Simulation summary

DFT (r2SCAN) predicts that 155Gd Mössbauer spectroscopy of GdCo2In [Pmma] has a Gd isomer shift relative to the SmPd3 source of 0.32 mm/s, a signed quadrupole coupling constant (QCC) of Gd of 3.83 mm/s, a V_zz(Gd) of 8.71 ×10²¹ V/m² and a gadolinium electric field gradient (EFG) asymmetry parameter of 0.74.
DFT (r2SCAN) gives the 155Gd Mössbauer spectrum of CaGdPd4In2 [P-6m2] a Gd isomer shift relative to the SmPd3 source of 0.27 mm/s, a signed quadrupole coupling constant (QCC) of Gd of -4.00 mm/s, a V_zz(Gd) of -9.09 ×10²¹ V/m² and a gadolinium electric field gradient (EFG) asymmetry parameter of 0.02.
r2SCAN+rVV10 gives 155Gd Mössbauer spectroscopy of BaGdAgSe2S [Cmcm] a Gd isomer shift relative to the SmPd3 source of 0.56 mm/s, a signed quadrupole coupling constant (QCC) of Gd of 2.03 mm/s, a V_zz(Gd) of 4.62 ×10²¹ V/m² and a gadolinium electric field gradient (EFG) asymmetry parameter of 0.42.
DFT (r2SCAN) predicts that 155Gd Mössbauer spectroscopy of GdCoGa2 [Cmmm] has a Gd isomer shift relative to the SmPd3 source of 0.46 mm/s, a signed quadrupole coupling constant (QCC) of Gd of 3.62 mm/s, a V_zz(Gd) of 8.21 ×10²¹ V/m² and a gadolinium electric field gradient (EFG) asymmetry parameter of 0.20.
DFT (r2SCAN) predicts that 155Gd Mössbauer spectroscopy of NaLi2GdBi2 [P-3m1] has a Gd isomer shift relative to the SmPd3 source of 0.58 mm/s, a signed quadrupole coupling constant (QCC) of Gd of -0.59 mm/s, a V_zz(Gd) of -1.34 ×10²¹ V/m² and a gadolinium electric field gradient (EFG) asymmetry parameter of 0.07.
DFT (r2SCAN) predicts that 155Gd Mössbauer spectroscopy of GdFe2Ge2 [I4/mmm] has a Gd isomer shift relative to the SmPd3 source of 0.57 mm/s, a signed quadrupole coupling constant (QCC) of Gd of -0.83 mm/s, a V_zz(Gd) of -1.89 ×10²¹ V/m² and a gadolinium electric field gradient (EFG) asymmetry parameter of 0.00.
DFT (r2SCAN) gives 155Gd Mössbauer spectroscopy of GdYO2S [P3m1] a Gd isomer shift relative to the SmPd3 source of 0.50 mm/s, a signed quadrupole coupling constant (QCC) of Gd of 0.69 mm/s, a V_zz(Gd) of 1.56 ×10²¹ V/m² and a gadolinium electric field gradient (EFG) asymmetry parameter of 0.01.
DFT (r2SCAN) gives 155Gd Mössbauer spectroscopy of Gd3Os4Ge13 [Pm-3n] a Gd isomer shift relative to the SmPd3 source of 0.56 mm/s, a signed quadrupole coupling constant (QCC) of Gd of 8.71 mm/s, a V_zz(Gd) of 19.8 ×10²¹ V/m² and a gadolinium electric field gradient (EFG) asymmetry parameter of 0.00.
DFT (r2SCAN) gives the 155Gd Mössbauer spectrum of NaGdTiO4 [Pbcm] a Gd isomer shift relative to the SmPd3 source of 0.57 mm/s, a signed quadrupole coupling constant (QCC) of Gd of -7.95 mm/s, a V_zz(Gd) of -18.1 ×10²¹ V/m² and a gadolinium electric field gradient (EFG) asymmetry parameter of 0.65.
DFT (r2SCAN) predicts that 155Gd Mössbauer spectroscopy of double perovskite Sr2GdIrO6 has a Gd isomer shift relative to the SmPd3 source of 0.44 mm/s, a signed quadrupole coupling constant (QCC) of Gd of 0.74 mm/s, a V_zz(Gd) of 1.68 ×10²¹ V/m² and a gadolinium electric field gradient (EFG) asymmetry parameter of 0.90.
DFT (r2SCAN) gives 155Gd Mössbauer spectroscopy of KGdFeO3 [Cmcm] a Gd isomer shift relative to the SmPd3 source of 0.50 mm/s, a signed quadrupole coupling constant (QCC) of Gd of 9.88 mm/s, a V_zz(Gd) of 22.5 ×10²¹ V/m² and a gadolinium electric field gradient (EFG) asymmetry parameter of 0.22.
DFT (r2SCAN) gives 155Gd Mössbauer spectroscopy of Gd2SnH2 [I4/mmm] a Gd isomer shift relative to the SmPd3 source of 0.52 mm/s, a signed quadrupole coupling constant (QCC) of Gd of 2.64 mm/s, a V_zz(Gd) of 5.99 ×10²¹ V/m² and a gadolinium electric field gradient (EFG) asymmetry parameter of 0.01.
DFT (r2SCAN) gives 155Gd Mössbauer spectroscopy of Gd2Ti3Ge4 [Pnma] a Gd isomer shift relative to the SmPd3 source of 0.47 mm/s, a signed quadrupole coupling constant (QCC) of Gd of 1.94 mm/s, a V_zz(Gd) of 4.42 ×10²¹ V/m² and a gadolinium electric field gradient (EFG) asymmetry parameter of 0.46.
DFT (r2SCAN) gives 155Gd Mössbauer spectroscopy of NaGdSiS4 [P2_1] a Gd isomer shift relative to the SmPd3 source of 0.56 mm/s, a signed quadrupole coupling constant (QCC) of Gd of -3.45 mm/s, a V_zz(Gd) of -7.84 ×10²¹ V/m² and a gadolinium electric field gradient (EFG) asymmetry parameter of 0.71.
r2SCAN+rVV10 predicts that 155Gd Mössbauer spectroscopy of Na3GdBr3Cl3 [R3] has a Gd isomer shift relative to the SmPd3 source of 0.53 mm/s, a signed quadrupole coupling constant (QCC) of Gd of 0.49 mm/s, a V_zz(Gd) of 1.12 ×10²¹ V/m² and a gadolinium electric field gradient (EFG) asymmetry parameter of 0.00.
DFT (r2SCAN) gives 155Gd Mössbauer spectroscopy of GdNbO4 [P2/c] a Gd isomer shift relative to the SmPd3 source of 0.57 mm/s, a signed quadrupole coupling constant (QCC) of Gd of -2.94 mm/s, a V_zz(Gd) of -6.69 ×10²¹ V/m² and a gadolinium electric field gradient (EFG) asymmetry parameter of 0.69.
r2SCAN+rVV10 gives the 155Gd Mössbauer spectrum of Na2TlGdI6 [C2] a Gd isomer shift relative to the SmPd3 source of 0.53 mm/s, a signed quadrupole coupling constant (QCC) of Gd of 0.19 mm/s, a V_zz(Gd) of 0.42 ×10²¹ V/m² and a gadolinium electric field gradient (EFG) asymmetry parameter of 0.41.
DFT (r2SCAN) gives 155Gd Mössbauer spectroscopy of CsGdW2O8 [P-3m1] a Gd isomer shift relative to the SmPd3 source of 0.53 mm/s, a signed quadrupole coupling constant (QCC) of Gd of -3.20 mm/s, a V_zz(Gd) of -7.28 ×10²¹ V/m² and a gadolinium electric field gradient (EFG) asymmetry parameter of 0.00.
DFT (r2SCAN) predicts that 155Gd Mössbauer spectroscopy of Gd2Cu2Cd [P4/mbm] has a Gd isomer shift relative to the SmPd3 source of 0.25 mm/s, a signed quadrupole coupling constant (QCC) of Gd of 2.44 mm/s, a V_zz(Gd) of 5.54 ×10²¹ V/m² and a gadolinium electric field gradient (EFG) asymmetry parameter of 0.93.
DFT (r2SCAN) predicts that 155Gd Mössbauer spectroscopy of Gd [Fm-3m] has a Gd isomer shift relative to the SmPd3 source of 0.10 mm/s, a signed quadrupole coupling constant (QCC) of Gd of 1.95 mm/s, a V_zz(Gd) of 4.43 ×10²¹ V/m² and a gadolinium electric field gradient (EFG) asymmetry parameter of 0.00.
DFT (r2SCAN) gives 155Gd Mössbauer spectroscopy of Ba2GdBiO6 [C2/m] a Gd isomer shift relative to the SmPd3 source of 0.46 mm/s, a signed quadrupole coupling constant (QCC) of Gd of -0.98 mm/s, a V_zz(Gd) of -2.22 ×10²¹ V/m² and a gadolinium electric field gradient (EFG) asymmetry parameter of 0.84.
DFT (r2SCAN) gives 155Gd Mössbauer spectroscopy of GdRh4Cd [F-43m] a Gd isomer shift relative to the SmPd3 source of 0.33 mm/s and a signed quadrupole coupling constant (QCC) of Gd of 0.00 mm/s.
DFT (r2SCAN) gives 155Gd Mössbauer spectroscopy of La3GdCu2O8 [P4mm] a Gd isomer shift relative to the SmPd3 source of 0.55 mm/s, a signed quadrupole coupling constant (QCC) of Gd of 3.15 mm/s, a V_zz(Gd) of 7.16 ×10²¹ V/m² and a gadolinium electric field gradient (EFG) asymmetry parameter of 0.00.
DFT (r2SCAN) predicts that 155Gd Mössbauer spectroscopy of Ba3Gd2O5Br2 [I4/mmm] has a Gd isomer shift relative to the SmPd3 source of 0.40 mm/s, a signed quadrupole coupling constant (QCC) of Gd of 10.81 mm/s, a V_zz(Gd) of 24.6 ×10²¹ V/m² and a gadolinium electric field gradient (EFG) asymmetry parameter of 0.00.